Simulation summary

crystal & symmetry & system & method & remark & result \\
\hline
(11-20) rhombohedral SrCu surface & #166 & 4.3 Å film & DFT-HSE06 & doubtful & density of electronic states g(E) within roughly 0.2 eV on either side of the Fermi level 0.428 states/eV per atom \\
monoclinic Sr₃Mg₂Al₄ & #12 & - & DFT-r2SCAN & - & density of electronic states g(E) within roughly 0.2 eV on either side of the Fermi level 0.514 states/eV per atom \\
cubic TiNiSb & #216 & - & vdW-DF-C09 & - & density of electronic states g(E) within roughly 0.2 eV on either side of the Fermi level 1.201 states/eV per atom; average Fermi velocity 2.327 10⁵ m/s \\
NbVMn₂ & - & (110) surface slab, about 10 Å thick, with Re for the outermost Mn & DFT-PBEsol & - & density of electronic states g(E) within roughly 0.2 eV on either side of the Fermi level 0.836 states/eV per atom \\
Sc₄TiSb₅ & - & (001) surface slab, about 14 Å thick ({100} on the underlying cubic axes), with Y for the outermost Sc & WC & - & density of electronic states g(E) within roughly 0.2 eV on either side of the Fermi level 0.395 states/eV per atom \\
(100) orthorhombic BaRu₂O₆ surface & #55 & 12.0 Å film & r2SCAN+D3(BJ)-ATM & - & density of electronic states g(E) within roughly 0.2 eV on either side of the Fermi level 0.552 states/eV per atom \\
VMo & Pm-3m & - & WC & - & density of electronic states g(E) within roughly 0.2 eV on either side of the Fermi level 0.691 states/eV per atom; average Fermi velocity 6.611 10⁵ m/s \\
Zr2TiVN4 & R3m & - & DFT-HSE06 & - & density of electronic states g(E) within roughly 0.2 eV on either side of the Fermi level 0.367 states/eV per atom \\
(010) orthorhombic Sc₅As₄Se surface & #71 & 8.1 Å film & DFT-PBEsol & - & density of electronic states g(E) within roughly 0.2 eV on either side of the Fermi level 0.260 states/eV per atom \\
LaIrZn & P-6m2 & - & DFT-PBEsol & - & density of electronic states g(E) within roughly 0.2 eV on either side of the Fermi level 0.462 states/eV per atom; average Fermi velocity 4.219 10⁵ m/s; C11 144.3 GPa; C12 149.3 GPa; C13 67.21 GPa; C33 110.1 GPa \\
monoclinic tungsten diphosphide (WP₂) & #12 & (100) surface, 11.1 Å film & DFT-HSE06 & - & density of electronic states g(E) within roughly 0.2 eV on either side of the Fermi level 0.317 states/eV per atom \\
orthorhombic NiSbAs & #31 & - & DFT (LDA) & - & density of electronic states g(E) within roughly 0.2 eV on either side of the Fermi level 0.405 states/eV per atom; Hill shear modulus 54.14 GPa; E_Hill 141.5 GPa; Poisson's ratio from the Hill-averaged bulk and shear moduli 0.307; aggregate compressional wave velocity VP 4.952 km/s; polycrystalline transverse sound velocity 2.613 km/s \\
orthorhombic SrCaInN & #63 & - & DFT (LDA) & - & density of electronic states g(E) within roughly 0.2 eV on either side of the Fermi level 0.321 states/eV per atom \\
Nb4V2Mo3 & P-3m1 & (11-20) surface, 9.0 Å film & TM & doubtful & density of electronic states g(E) within roughly 0.2 eV on either side of the Fermi level 1.115 states/eV per atom \\
tetragonal NdScGe & #139 & - & DFT-r2SCAN & - & density of electronic states g(E) within roughly 0.2 eV on either side of the Fermi level 0.867 states/eV per atom; spin polarization near EF 78.81 %; largest local magnetic moment (spin contribution) 3.435 Bohr magnetons \\
(010) orthorhombic Ir₃B₂ surface & #43 & 6.0 Å film & DFT-r2SCAN & - & density of electronic states g(E) within roughly 0.2 eV on either side of the Fermi level 0.733 states/eV per atom \\